First-principles data

Task: estimate the r²SCAN+rVV10 result for 1T-PtS2 (P-3m1).
Answer: E_form -0.44 eV/atom
Measurements on PtS2 (P-3m1) find a formation enthalpy of -108.8 kJ/mol, or -0.3759 eV/atom.

Q: What does r²SCAN+U give for Li5CrF7 (P1, triclinic)?
A: The E_form is -3.02 eV/atom.